Task: estimate the ωB97M-V with measured sublimation enthalpies result for the reaction Ni(acac)2(g) + SiH(CH3)3(g) → Ni(s) + SiH3OC(CH3)(CHC(CH3)(O))(g) + 7/2 C2H4(g) + CO2(g) (acac: acetylacetonate) (remark: this method missed its lab check).
Answer: ΔH(298 K) of reaction 3.01 eV